Calculated properties

BeRh2O4 in Pnma was studied in DFT (r2SCAN), where its density equals 6.84 g/cm^3, its formation energy ΔE_cp relative to the most competing phases equals -18 meV/atom and its cohesive energy (E_coh) equals 5.23 eV atom⁻¹.